Relaxed structures from a DFT study of interstitial O at the Ga core of the 30° Shockley partial in GaAs (F-43m)

They can include metastable forms and reference structures, such as a clean host or a free molecule. Learned potentials proposed many of the starting structures, and made any amorphous part.

The defect in the dipole's cell (As288Ga288O, charge +2), relaxed in r2SCAN:
577
Lattice="21.4436 -19.6645 0.9696 20.3312 19.6645 -0.8532 0 0 16.0337" pbc="T T T"
As 12.494 9.396 -0.337
Ga 28.723 10.229 -0.301
As 17.194 6.133 -0.175
As 24.149 6.134 -0.153
Ga 26.448 6.96 -0.209
As 19.484 9.4 -0.163
As 26.422 9.405 -0.216
Ga 14.825 10.21 -0.227
Ga 21.799 10.215 -0.161
As 14.849 12.675 -0.204
Ga 24.11 13.486 -0.158
As 21.915 2.857 -0.063
Ga 17.26 3.683 -0.108
Ga 24.21 3.685 -0.096
Ga 19.511 6.947 -0.147
As 21.8 12.669 -0.13
Ga 17.18 13.489 -0.135
As 17.241 15.948 -0.056
As 24.131 15.938 -0.086
Ga 19.574 16.783 -0.031
As 12.971 -0.456 0.149
As 19.752 -0.407 0.079
As 26.963 -0.348 0.127
Ga 15.218 0.413 0.065
Ga 22.059 0.406 0.067
As 17.576 -3.673 0.219
Ga 19.882 -2.857 0.194
As 24.605 -3.649 0.252
Ga 12.991 -2.915 0.289
Ga 26.937 -2.808 0.314
As 29.298 -6.934 0.437
Ga 10.731 -6.298 0.462
Ga 31.613 -6.046 0.549
As 10.758 -3.891 0.473
As 31.623 -3.528 0.494
As 8.393 -7.003 0.585
Ga 6.096 -2.899 0.711
Ga 34.01 -2.826 0.826
As 6.13 -0.426 0.849
Ga 3.892 0.445 0.952
As 41.194 -0.416 1.082
Ga 38.904 0.426 1.136
As 34.311 -0.376 1.151
As 4.214 2.885 1.196
Ga 32.177 0.746 1.317
Ga 6.578 3.683 1.267
As 6.633 6.14 1.376
Ga 34.538 3.811 1.454
As 34.549 6.239 1.506
As 32.227 3.13 1.639
Ga 8.98 6.917 1.57
Ga 11.325 10.238 1.637
As 11.425 2.805 1.689
As 13.687 6.123 1.734
Ga 29.895 7.029 1.675
As 29.888 9.459 1.693
As 9.575 -0.62 1.761
Ga 13.741 3.668 1.807
Ga 27.654 3.681 1.829
As 27.621 6.139 1.777
Ga 16.013 6.943 1.812
As 15.997 9.4 1.789
As 22.956 9.398 1.839
Ga 18.32 10.215 1.838
Ga 25.263 10.215 1.798
As 25.258 12.664 1.828
As 18.435 2.86 1.919
As 25.373 2.86 1.911
Ga 20.743 3.678 1.927
As 20.676 6.13 1.865
Ga 22.985 6.947 1.851
As 18.335 12.672 1.869
Ga 20.654 13.492 1.885
Ga 23.02 16.78 1.947
Ga 25.579 0.413 2.02
As 20.703 15.947 1.963
As 16.292 -0.412 2.122
As 23.269 -0.411 2.064
Ga 11.761 0.393 2.079
Ga 18.592 0.412 2.081
As 18.724 -16.777 2.179
Ga 21.043 -15.945 2.158
As 21.109 -13.49 2.242
As 21.063 -3.673 2.206
Ga 16.418 -2.863 2.223
Ga 23.376 -2.861 2.216
Ga 23.433 -12.67 2.26
Ga 16.522 -12.633 2.293
As 16.515 -10.192 2.324
As 23.464 -10.209 2.295
Ga 18.825 -9.385 2.288
Ga 25.792 -9.392 2.347
As 18.803 -6.936 2.277
As 25.808 -6.922 2.333
Ga 14.162 -6.148 2.349
Ga 21.115 -6.125 2.268
As 14.124 -3.697 2.308
Ga 28.142 -6.087 2.42
As 28.176 -3.6 2.356
Ga 9.553 -3.007 2.403
As 30.447 -10.27 2.506
Ga 11.877 -9.423 2.457
As 11.864 -6.985 2.49
As 32.785 -6.945 2.575
Ga 7.231 -6.196 2.605
Ga 30.56 -2.812 2.59
As 7.246 -3.753 2.662
Ga 7.48 0.413 2.741
Ga 35.126 -6.162 2.759
As 35.178 -3.698 2.827
Ga 37.531 -2.886 2.924
As 2.821 -0.421 2.961
As 30.863 -0.374 2.959
Ga 0.54 0.427 3.012
As 37.739 -0.424 3.122
Ga 35.469 0.43 3.182
As 7.79 2.823 3.26
As 35.62 2.891 3.417
Ga 33.378 7 3.535
Ga 10.167 3.577 3.616
As 10.16 6.062 3.607
Ga 31.046 3.827 3.671
As 31.054 6.245 3.66
Ga 12.49 6.917 3.712
As 12.492 9.392 3.669
Ga 28.727 10.243 3.713
As 28.803 2.885 3.843
As 17.186 6.127 3.833
Ga 26.454 6.957 3.787
As 19.483 9.4 3.845
As 26.428 9.407 3.787
Ga 14.822 10.208 3.782
Ga 21.799 10.219 3.846
As 14.845 12.673 3.803
Ga 24.123 13.497 3.848
As 14.927 2.851 3.853
As 21.916 2.858 3.94
Ga 17.25 3.673 3.901
Ga 24.21 3.683 3.91
As 24.153 6.134 3.852
Ga 19.505 6.945 3.861
As 21.809 12.675 3.878
Ga 17.175 13.485 3.875
As 24.172 15.954 3.922
As 17.228 15.944 3.955
Ga 19.558 16.776 3.98
As 19.788 -0.412 4.075
As 26.658 -0.429 4.083
Ga 15.06 0.408 4.092
Ga 22.087 0.409 4.053
As 22.178 -16.778 4.156
Ga 24.509 -15.951 4.176
Ga 17.595 -15.944 4.205
As 17.588 -3.684 4.224
As 24.55 -3.686 4.245
Ga 19.89 -2.863 4.198
As 12.734 -0.435 4.2
Ga 28.907 0.438 4.155
As 17.642 -13.491 4.28
As 24.579 -13.497 4.267
Ga 19.956 -12.671 4.255
Ga 26.912 -12.692 4.338
As 19.971 -10.217 4.289
Ga 15.352 -9.403 4.341
Ga 22.289 -9.403 4.294
As 15.333 -6.957 4.337
As 22.276 -6.949 4.281
Ga 17.638 -6.135 4.282
Ga 24.597 -6.141 4.315
Ga 12.942 -2.882 4.3
Ga 26.872 -2.878 4.291
As 13.049 -10.233 4.424
As 26.946 -10.231 4.366
Ga 29.279 -9.432 4.483
As 29.298 -6.959 4.451
Ga 10.67 -6.132 4.48
As 10.637 -3.656 4.496
As 8.381 -6.98 4.598
Ga 31.643 -6.179 4.595
As 31.703 -3.723 4.586
Ga 6.164 -2.901 4.716
As 6.398 -0.437 4.814
Ga 34.049 -2.9 4.86
Ga 4.069 0.418 4.933
As 41.144 -0.424 5.103
Ga 32.039 0.425 5.059
As 34.289 -0.441 5.159
Ga 38.867 0.422 5.156
As 4.238 2.873 5.196
Ga 6.59 3.67 5.261
Ga 34.475 3.73 5.434
As 6.64 6.131 5.372
As 34.514 6.173 5.516
As 32.192 2.861 5.563
Ga 8.981 6.911 5.573
As 11.385 2.781 5.721
As 13.676 6.104 5.747
Ga 29.896 7.013 5.681
As 29.889 9.446 5.699
Ga 11.334 10.198 5.666
Ga 13.724 3.642 5.825
Ga 27.633 3.716 5.828
As 27.607 6.162 5.794
Ga 16.006 6.932 5.823
As 15.993 9.393 5.798
As 22.953 9.396 5.845
Ga 18.318 10.21 5.847
Ga 25.259 10.211 5.8
As 25.252 12.657 5.838
As 18.434 2.858 5.922
As 25.359 2.862 5.927
Ga 20.739 3.678 5.929
As 20.674 6.128 5.869
Ga 22.981 6.946 5.853
As 18.334 12.669 5.877
Ga 20.655 13.491 5.891
Ga 23.022 16.786 5.943
Ga 18.593 0.41 6.044
As 20.704 15.948 5.966
As 16.304 -0.421 6.065
As 23.212 -0.419 6.096
Ga 25.501 0.413 6.071
As 18.717 -16.783 6.194
Ga 21.035 -15.95 6.172
As 21.049 -3.685 6.219
Ga 16.415 -2.871 6.215
Ga 23.361 -2.872 6.226
As 30.066 -0.432 6.2
As 21.099 -13.497 6.252
Ga 16.493 -12.673 6.298
Ga 23.42 -12.679 6.27
As 16.498 -10.223 6.337
As 23.445 -10.225 6.304
Ga 18.811 -9.405 6.298
As 18.79 -6.952 6.29
As 25.764 -6.966 6.338
Ga 14.163 -6.156 6.341
Ga 21.104 -6.139 6.279
As 14.122 -3.706 6.285
As 28.048 -3.706 6.342
Ga 11.632 0.382 6.277
Ga 11.874 -9.433 6.425
Ga 25.771 -9.422 6.358
As 11.865 -6.996 6.428
Ga 28.09 -6.165 6.423
Ga 30.362 -2.87 6.434
As 30.447 -10.279 6.513
As 32.809 -7.001 6.616
Ga 7.224 -6.207 6.629
Ga 9.524 -3.005 6.622
As 7.224 -3.769 6.71
Ga 35.139 -6.185 6.783
As 35.197 -3.72 6.87
Ga 37.538 -2.893 6.947
As 2.84 -0.412 6.91
Ga 7.347 0.433 6.94
Ga 0.544 0.424 6.986
As 37.698 -0.426 7.143
Ga 35.428 0.455 7.181
As 9.516 -0.613 7.253
As 7.755 2.849 7.288
As 35.597 2.901 7.42
Ga 33.367 7.003 7.533
Ga 10.146 3.593 7.638
Ga 31.045 3.725 7.586
As 10.152 6.07 7.619
As 31.068 6.173 7.642
Ga 12.491 6.905 7.729
As 12.501 9.372 7.689
Ga 28.721 10.223 7.719
As 28.781 2.894 7.845
As 17.193 6.13 7.842
Ga 26.433 6.971 7.794
As 26.416 9.413 7.796
Ga 14.828 10.202 7.797
As 14.854 12.668 7.826
As 14.949 2.848 7.864
As 21.896 2.856 7.949
Ga 17.26 3.679 7.909
Ga 24.188 3.687 7.918
As 24.138 6.136 7.861
Ga 19.51 6.943 7.869
As 19.483 9.396 7.854
Ga 21.797 10.213 7.855
As 21.8 12.666 7.887
Ga 17.183 13.487 7.887
Ga 24.108 13.485 7.856
As 24.132 15.937 7.93
As 17.242 15.948 7.972
Ga 19.573 16.783 7.991
As 19.713 -0.418 8.087
As 26.642 -0.424 8.111
Ga 15.224 0.411 8.082
Ga 22.003 0.405 8.062
Ga 28.899 0.458 8.076
As 22.181 -16.783 8.161
Ga 24.515 -15.957 8.177
Ga 17.584 -15.947 8.212
As 17.564 -3.686 8.234
Ga 19.867 -2.868 8.206
As 12.975 -0.457 8.166
As 17.634 -13.496 8.289
As 24.58 -13.504 8.268
Ga 19.95 -12.677 8.263
Ga 26.916 -12.707 8.342
As 19.965 -10.224 8.298
Ga 15.337 -9.407 8.347
Ga 22.283 -9.41 8.305
As 15.313 -6.958 8.347
As 22.268 -6.956 8.292
Ga 17.621 -6.138 8.291
Ga 24.588 -6.15 8.325
As 24.533 -3.693 8.257
Ga 12.992 -2.917 8.306
Ga 26.847 -2.877 8.299
As 13.024 -10.216 8.428
As 26.945 -10.243 8.372
Ga 29.279 -9.441 8.492
As 29.287 -6.965 8.453
Ga 10.73 -6.3 8.479
As 10.759 -3.893 8.49
As 31.632 -3.645 8.487
As 8.393 -7.007 8.605
Ga 31.619 -6.134 8.562
Ga 6.096 -2.897 8.728
Ga 33.99 -2.903 8.854
As 6.133 -0.425 8.867
Ga 3.895 0.444 8.97
As 41.159 -0.415 9.11
As 34.245 -0.431 9.163
Ga 38.855 0.42 9.17
As 4.215 2.884 9.214
Ga 6.579 3.68 9.284
As 6.632 6.136 9.393
Ga 34.527 3.78 9.459
As 34.526 6.21 9.52
Ga 32.177 0.672 9.582
As 32.204 3.047 9.638
Ga 8.979 6.911 9.588
As 11.427 2.804 9.708
Ga 29.905 6.981 9.669
As 29.895 9.423 9.697
Ga 11.328 10.215 9.661
As 9.579 -0.619 9.778
Ga 13.744 3.665 9.829
Ga 27.618 3.746 9.827
As 13.69 6.119 9.76
As 27.598 6.181 9.79
Ga 16.016 6.938 9.833
As 16 9.395 9.812
Ga 25.258 10.222 9.81
As 25.256 12.668 9.842
As 18.433 2.856 9.94
As 25.349 2.868 9.925
Ga 20.74 3.674 9.949
As 20.674 6.126 9.884
Ga 22.981 6.946 9.87
As 22.954 9.397 9.856
Ga 18.323 10.211 9.857
As 18.339 12.668 9.888
Ga 20.657 13.489 9.903
As 30.122 -0.431 10.028
Ga 25.409 0.416 10.045
As 20.707 15.945 9.98
Ga 23.023 16.778 9.963
As 16.292 -0.416 10.145
As 23.15 -0.428 10.082
Ga 11.766 0.392 10.097
Ga 18.593 0.409 10.109
As 18.709 -16.785 10.201
Ga 21.034 -15.954 10.178
As 21.036 -3.689 10.224
Ga 16.418 -2.868 10.243
Ga 23.342 -2.877 10.234
As 21.097 -13.5 10.259
Ga 16.505 -12.655 10.308
Ga 23.422 -12.685 10.277
As 16.501 -10.211 10.34
As 23.446 -10.228 10.312
Ga 18.812 -9.401 10.304
As 18.787 -6.951 10.294
As 25.768 -6.96 10.345
Ga 21.098 -6.14 10.286
As 14.123 -3.703 10.325
As 28.057 -3.685 10.343
Ga 25.773 -9.421 10.364
Ga 14.16 -6.156 10.365
Ga 28.096 -6.155 10.43
Ga 9.555 -3.006 10.419
Ga 30.39 -2.89 10.429
As 30.446 -10.278 10.524
Ga 11.875 -9.436 10.468
As 11.863 -6.995 10.504
As 32.794 -6.974 10.593
Ga 7.23 -6.192 10.619
As 7.247 -3.751 10.678
Ga 35.126 -6.165 10.787
Ga 7.485 0.414 10.758
As 35.166 -3.693 10.872
Ga 37.518 -2.885 10.946
As 2.821 -0.422 10.974
Ga 0.54 0.426 11.023
As 37.648 -0.416 11.158
Ga 35.358 0.463 11.263
As 7.793 2.825 11.278
As 35.594 2.912 11.451
Ga 10.169 3.578 11.634
As 10.161 6.064 11.626
Ga 33.379 6.995 11.554
Ga 31.033 3.79 11.693
As 31.06 6.218 11.67
Ga 12.49 6.92 11.737
As 12.491 9.398 11.698
Ga 28.732 10.239 11.712
Ga 28.761 0.506 11.797
As 28.767 2.936 11.823
Ga 26.441 6.987 11.804
As 26.423 9.428 11.802
Ga 14.823 10.209 11.802
As 14.846 12.675 11.826
As 14.93 2.849 11.875
Ga 17.253 3.67 11.924
Ga 24.21 3.684 11.936
As 17.189 6.124 11.853
As 24.151 6.136 11.873
Ga 19.507 6.942 11.881
As 19.486 9.397 11.864
Ga 21.801 10.218 11.865
As 21.812 12.674 11.896
Ga 17.177 13.487 11.891
Ga 24.125 13.496 11.867
As 24.175 15.953 11.938
As 26.562 -0.424 12.049
As 21.917 2.858 11.967
As 17.23 15.946 11.968
Ga 19.56 16.777 11.993
As 19.788 -0.413 12.116
Ga 15.064 0.407 12.115
Ga 22.085 0.41 12.116
As 22.177 -16.78 12.172
Ga 24.509 -15.951 12.192
Ga 17.586 -15.944 12.225
As 17.589 -3.686 12.246
Ga 19.892 -2.864 12.227
As 12.738 -0.436 12.219
As 17.633 -13.491 12.3
As 24.578 -13.498 12.284
Ga 19.95 -12.674 12.272
As 19.965 -10.22 12.306
Ga 22.283 -9.408 12.312
As 22.267 -6.953 12.299
Ga 17.638 -6.137 12.302
Ga 24.586 -6.148 12.332
As 24.529 -3.691 12.262
Ga 12.945 -2.882 12.316
Ga 26.841 -2.872 12.298
Ga 26.913 -12.693 12.355
As 13.047 -10.237 12.438
As 26.945 -10.232 12.382
Ga 15.351 -9.406 12.359
As 15.332 -6.959 12.355
Ga 29.28 -9.43 12.498
As 29.292 -6.956 12.46
Ga 10.672 -6.132 12.493
As 10.638 -3.656 12.511
As 31.659 -3.651 12.488
As 8.383 -6.982 12.605
Ga 31.63 -6.131 12.562
Ga 6.165 -2.9 12.732
As 6.402 -0.436 12.828
Ga 34.008 -2.839 12.884
Ga 4.074 0.42 12.945
As 41.141 -0.421 13.106
Ga 38.863 0.428 13.158
As 4.242 2.875 13.212
As 34.14 -0.375 13.265
Ga 6.593 3.675 13.278
As 6.643 6.137 13.39
Ga 34.494 3.775 13.489
As 34.524 6.211 13.545
As 29.921 -0.597 13.584
Ga 8.984 6.922 13.59
As 11.386 2.782 13.738
As 32.188 3.006 13.667
Ga 29.901 7.036 13.684
As 29.891 9.464 13.702
Ga 11.324 10.247 13.677
Ga 13.724 3.644 13.844
Ga 27.634 3.761 13.845
As 13.677 6.107 13.767
As 27.61 6.196 13.795
Ga 16.007 6.933 13.84
As 15.995 9.393 13.815
Ga 25.262 10.213 13.824
As 18.44 2.859 13.945
As 25.382 2.863 13.948
As 20.678 6.129 13.891
Ga 22.985 6.947 13.877
As 22.956 9.397 13.865
Ga 18.319 10.211 13.863
As 18.335 12.67 13.892
As 25.253 12.659 13.859
Ga 20.656 13.492 13.907
Ga 31.959 0.594 13.97
Ga 20.746 3.678 13.956
As 20.706 15.949 13.979
Ga 23.024 16.787 13.958
As 16.31 -0.419 14.091
As 23.288 -0.402 14.142
Ga 18.6 0.411 14.081
As 18.715 -16.778 14.209
Ga 21.035 -15.946 14.185
As 21.071 -3.671 14.245
Ga 16.419 -2.868 14.236
Ga 25.613 0.415 14.156
As 21.1 -13.494 14.267
Ga 16.505 -12.652 14.322
Ga 23.421 -12.676 14.287
As 23.446 -10.222 14.32
Ga 18.82 -9.392 14.317
As 18.801 -6.94 14.31
Ga 21.116 -6.126 14.302
As 14.125 -3.702 14.303
Ga 23.388 -2.856 14.264
Ga 11.629 0.382 14.293
As 16.507 -10.205 14.356
Ga 11.88 -9.424 14.44
Ga 25.771 -9.42 14.375
As 11.868 -6.988 14.443
As 25.762 -6.963 14.354
Ga 14.167 -6.151 14.358
Ga 28.085 -6.167 14.437
As 28.026 -3.711 14.351
Ga 30.342 -2.921 14.392
As 30.448 -10.264 14.531
As 32.786 -6.932 14.619
Ga 7.227 -6.209 14.64
Ga 9.523 -3.005 14.637
As 7.224 -3.771 14.724
Ga 35.13 -6.157 14.792
As 35.184 -3.691 14.873
As 2.846 -0.411 14.919
Ga 37.536 -2.884 14.953
Ga 0.554 0.429 14.988
Ga 7.345 0.434 14.957
As 37.739 -0.423 15.149
Ga 35.479 0.446 15.211
As 9.513 -0.613 15.269
As 7.755 2.852 15.304
As 35.614 2.907 15.45
Ga 29.283 0.605 15.554
As 10.152 6.075 15.635
Ga 33.388 7.053 15.565
Ga 10.146 3.597 15.654
Ga 31.092 3.898 15.676
As 31.07 6.304 15.678
Ga 12.486 6.922 15.74
O 31.257 0.507 15.781
As 28.847 2.984 15.814
As 14.949 2.85 15.88
As 22.185 -16.778 16.173
Ga 24.519 -15.952 16.192
Ga 17.59 -15.934 16.231
As 17.647 -13.481 16.308
As 24.585 -13.496 16.284
Ga 19.961 -12.663 16.281
As 19.98 -10.208 16.316
Ga 22.298 -9.39 16.323
As 22.297 -6.931 16.311
Ga 17.633 -6.123 16.31
Ga 24.621 -6.112 16.349
Ga 26.921 -12.695 16.359
As 13.04 -10.176 16.449
As 26.953 -10.228 16.389
Ga 15.352 -9.382 16.368
As 15.324 -6.937 16.365
Ga 29.286 -9.417 16.511
